First-principles data

[HSE12s] Sc4SbAsS2 (space group R-3m), 1 + 1 superlattice: density of states within about 0.4 eV of the Fermi energy = 0.339 states/eV per atom
[r²SCAN] Al2AuAg (space group Pm), superlattice period 3 + 3: density of states within about 0.4 eV of the Fermi energy = 0.207 states/eV per atom
[vdW-DF-C09] AlFeCr2 (space group Immm): density of states within about 0.4 eV of the Fermi energy = 0.763 states/eV per atom
[r²SCAN] GaPd2Ba (space group R-3m): density of states within about 0.4 eV of the Fermi energy = 0.446 states/eV per atom
[PBEsol+SOC] ZnPd2Ag2Sr2Ge3 (space group P-4m2), superlattice period 1 + 1: density of states within about 0.4 eV of the Fermi energy = 0.446 states/eV per atom
[rMS-RPBEl] WRe4Al (space group F-43m): density of states within about 0.4 eV of the Fermi energy = 0.807 states/eV per atom
[HSE06] Sr2Pt4SnGeSi2 (space group P-4m2), 1 + 1 superlattice (remark: doubtful: the cells may differ in a second way, such as a distortion that only some of them made, so their differences needn't come from the stated change): density of states within about 0.4 eV of the Fermi energy = 0.357 states/eV per atom
[optB88-vdW] PtNbSe3Te (space group P3m1): density of states within about 0.4 eV of the Fermi energy = 0.369 states/eV per atom
[PBEsol] NiCuU2P4 (space group P21/m), superlattice period 2 + 2: density of states within about 0.4 eV of the Fermi energy = 1.318 states/eV per atom, degree of spin polarisation around EF = 60.56 %, largest local magnetic moment (spin contribution) = 1.404 μB
[HSE06] PbLi2PH (space group Cmcm): density of states within about 0.4 eV of the Fermi energy = 0.067 states/eV per atom
[HSE06] NiCoSi2 (space group Pmm2), superlattice period 1 + 1: density of states within about 0.4 eV of the Fermi energy = 0.159 states/eV per atom, degree of spin polarisation around EF = -25.83 %, largest local magnetic moment (spin contribution) = 0.773 μB
[r2SCAN+D4] Ba2Cd (space group I4/mmm): density of states within about 0.4 eV of the Fermi energy = 0.962 states/eV per atom
[HSE06] orthorhombic NiGe (space group Pnma): density of states within about 0.4 eV of the Fermi energy = 0.205 states/eV per atom
[r²SCAN] Pd4Mn4Co2PtFe (space group P1), superlattice period 4 + 4: density of states within about 0.4 eV of the Fermi energy = 0.606 states/eV per atom, degree of spin polarisation around EF = -45.04 %, largest local magnetic moment (spin contribution) = 4.004 μB
[PBEsol] WMo (space group P4/mmm), superlattice period 3 + 3: density of states within about 0.4 eV of the Fermi energy = 0.586 states/eV per atom, νH = 0.304, polycrystalline longitudinal elastic wave velocity vl = 5.688 km/s, S-wave velocity of the polycrystalline material = 3.018 km/s, Debye temperature from elastic wave velocities = 402.7 K
[optB86b-vdW] CoLaSr (space group Cmcm): density of states within about 0.4 eV of the Fermi energy = 1.428 states/eV per atom
[SCAN] Au2W3Ta3 (space group R32), superlattice period 1 + 1: density of states within about 0.4 eV of the Fermi energy = 1.002 states/eV per atom
[MS-B86bl] CrTi2HfN4 (space group Cm): density of states within about 0.4 eV of the Fermi energy = 0.291 states/eV per atom, degree of spin polarisation around EF = -28.60 %, largest local magnetic moment (spin contribution) = 1.621 μB
[mTASK] LaAu4Ag (space group F-43m): density of states within about 0.4 eV of the Fermi energy = 0.471 states/eV per atom
[optB88-vdW] Nb2C (space group P-3m1): density of states within about 0.4 eV of the Fermi energy = 0.546 states/eV per atom
[TM] Co2Rh2RuAg (space group Pmm2), superlattice period 1 + 1: density of states within about 0.4 eV of the Fermi energy = 1.228 states/eV per atom, degree of spin polarisation around EF = -25.69 %, largest local magnetic moment (spin contribution) = 1.911 μB
[HSE06] CoGe2 (space group I4/mcm): density of states within about 0.4 eV of the Fermi energy = 0.277 states/eV per atom
[PBEsol] AgPd2La2 (space group Cmmm): density of states within about 0.4 eV of the Fermi energy = 0.717 states/eV per atom
[r2SCAN+rVV10] 3R-NbSe2 (space group R3m): density of states within about 0.4 eV of the Fermi energy = 0.712 states/eV per atom